Simulation summary

When an O atom (bonded to 2 In and 2 Zn; 3.08 Å from the defect) at an O vacancy (charge 0; the missing O was bonded to 2 In and 1 Zn; nearest metals In at 1.7 Å, Zn at 1.7 Å, In at 1.8 Å, Zn at 3.4 Å and Zn at 3.5 Å) in non-crystalline In-Zn oxide of metal composition In:Zn = 1:1 is calculated with LAK on r2SCAN geometries (remark: such values missed their lab check; a learned potential made the glass), the quadrupole coupling C_Q of ¹⁷O is -2.41 MHz.

When gaseous P(OH) (name: hydroxophosphorus) is calculated with CCSD(T)//ωB97X-D3(BJ) (remark: not checked against measurements), the vertical ionization energy is 8.64 eV, the adiabatic ionization energy is 8.44 eV, the vertical electron affinity is 0.45 eV, the adiabatic electron affinity is 0.58 eV and the anion vertical detachment energy is 0.69 eV.

When the reaction AlF3* → AlF2* + F* on Rh(111) is calculated with rev-vdW-DF2 (remark: this method missed its lab check), the activation barrier from the adsorbed reactant is 1.16 eV and the energy of the transition state relative to the gas-phase reactant is -0.10 eV.

We ran harmonic transition-state theory on rev-vdW-DF2 on the reaction MoH2Cp2* + O* → MoH2(Cp)* + cyclo[CH(O)CHCHCHCH]* on Mo(110) precovered with 6.8 O per nm² (periodic surface cell of 1.75 square nanometres) (remark: this method missed its lab check on clean surfaces' barriers; the saddle has no imaginary mode on a rigid slab; the barrier may be too low, as DFT didn't follow the whole path; DFT didn't follow the whole path; may be too fast, as any rise to the separated fragments isn't counted) and found that its log10 of the forward rate constant in s⁻¹ (200 °C, per site at unit coverages) is -1.1, its log10 of the forward rate constant in s⁻¹ (300 °C, per site at unit coverages) is 1.4 and its log10 of the forward rate constant in s⁻¹ (400 °C, per site at unit coverages) is 3.1.

When an isolated pair of neutral I and Ba atoms (lowest electronic state found, relative to the separate atoms) is calculated with scalar-relativistic PBE0 (remark: not checked against measurements), the interaction energy (0.8 Å apart) is 809.2 eV, the interaction energy (0.9 Å apart) is 523.6 eV, the interaction energy (1 Å apart) is 346.3 eV, the interaction energy (1.1 Å apart) is 237.2 eV, the interaction energy (1.2 Å apart) is 166.7 eV and the interaction energy (1.3 Å apart) is 119.1 eV.

We ran DFT (LDA) on rutile TiO2 with 1 Hf for Ti in 8 formula units ((110) film at 0% biaxial strain, space group C2/m, the ideal rutile cell's axes a ≤ b, single domain at 0 K and fixed strain) (remark: the same calculation in r2SCAN+rVV10 missed its lab check; for one orientation of the dopants; undoped rutile TiO2 comes out much too soft) and found that its permittivity between fields of ±1 MV/cm (normal to the film) is 124, its polarization induced by 1 MV/cm (normal to the film) is 10.93 μC/cm² and its energy density stored at 1 MV/cm (normal to the film) is 5.17 J/cm³.

We ran optB88-vdW//rev-vdW-DF2 on Al(N(CH3)2)2F adsorbed on Al-terminated Al3Ti(110) (remark: the same calculation in rev-vdW-DF2 missed its lab check on binding energies) and found that its harmonic free energy of adsorption at 10 Pa (200 °C) is -1.28 eV, its harmonic free energy of adsorption at 10 Pa (300 °C) is -0.96 eV and its harmonic free energy of adsorption at 10 Pa (400 °C) is -0.64 eV.

We ran RPBE on r2SCAN geometries on Ru on Si's site in Ti3SiC2 (P63/mmc) (remark: not checked against measurements) and found that its solution energy (against bulk Ru and bulk Si) is 0.88 eV.